First-principles data

pathway for P(OH) insertion into the H3Si-OH bond; CCSD(T) (PySCF, jul-cc-pV(D+d)Z); product energy relative to separated reactants: -187.91 kJ mol⁻¹